Simulation summary

Se5Te (C2) | r2SCAN (remark: doubtful: it includes the strain energy of another functional's geometry) | enthalpy of formation 0.05 eV/atom
Mg4CdHgSe6 (P1) | MS0 (remark: doubtful: it includes the strain energy of another functional's geometry) | enthalpy of formation -1.07 eV/atom
calcium carbonate-IIIb (P-1) | PBEsol | enthalpy of formation -2.35 eV/atom [lab value: CaCO3 (R-3c): formation enthalpy = -1206.9 kJ/mol (298 K)]
AlGa3InP5 (Cm) | r²SCAN+D4 | enthalpy of formation -0.52 eV/atom
Au4HfHg (C2/m) | MACE-MPA-0 (machine-learned potential) (remark: doubtful: it relaxed to a cell whose proportions differ from the given one's by over 8%) | enthalpy of formation -0.27 eV/atom
SSeZn2 (Pmc21) | PET-OMat-S (machine-learned potential) | enthalpy of formation -0.76 eV/atom
HgSe2TeZn2 (P3m1) | BLYP+D3 (remark: doubtful: it includes the strain energy of another functional's geometry) | enthalpy of formation -0.43 eV/atom
Ga6NSb2PAs2 (Pm) | HSE06 (remark: doubtful: it includes the strain energy of another functional's geometry) | enthalpy of formation -0.18 eV/atom
Ca9TeSe2C9 (P-62m) | AM05 (remark: doubtful: it includes the strain energy of another functional's geometry) | enthalpy of formation -0.52 eV/atom
AgF6Ru (P-31c) | LDA (remark: doubtful: it includes the strain energy of another functional's geometry) | enthalpy of formation -1.80 eV/atom
layered perovskite strontium pyroniobate (Cmc21) | SevenNet-l3i5 (machine-learned potential) | enthalpy of formation -2.86 eV/atom
Li2TaO3 (C2/m) | r2SCAN | enthalpy of formation -2.61 eV/atom
Ag2F10MgZn3 (Cm) | PBEsol | enthalpy of formation -2.13 eV/atom
BiMg5 (R32) | r2SCAN | enthalpy of formation -0.02 eV/atom
YIr3 (C2/m) | PBEsol | enthalpy of formation -0.55 eV/atom
Ge3Si2Sn3 (Cm) | r²SCAN+rVV10 (remark: doubtful: it includes the strain energy of another functional's geometry) | enthalpy of formation 0.06 eV/atom
α-thorium tetrachloride | r²SCAN+SOC | enthalpy of formation -2.52 eV/atom [lab value: formation enthalpy = -1186.8 kJ/mol (tetragonal, 298 K)]
Cd2Mg3S6Zn (Pm) | PBEsol | enthalpy of formation -1.04 eV/atom
YI3 (R-3), sheet, 1 layer | r²SCAN+D3(BJ) | enthalpy of formation -1.86 eV/atom
Ru2Co2NiAl5 (R-3m) | PBEsol | enthalpy of formation -0.67 eV/atom
CoCu2Ni (P2/m) | HSE06 (remark: doubtful: it includes the strain energy of another functional's geometry) | enthalpy of formation 0.04 eV/atom
PPt3Y (I4mm) | HSE06 (remark: doubtful: it includes the strain energy of another functional's geometry) | enthalpy of formation -1.19 eV/atom
BiCa2O6Sc (P21/c) | LDA (remark: doubtful: it includes the strain energy of another functional's geometry) | enthalpy of formation -2.86 eV/atom
beta-quartz germanium dioxide | r2SCAN | enthalpy of formation -1.71 eV/atom [lab value: GeO2 (phase not stated): formation enthalpy = -131.7 kcal/mol (298 K)]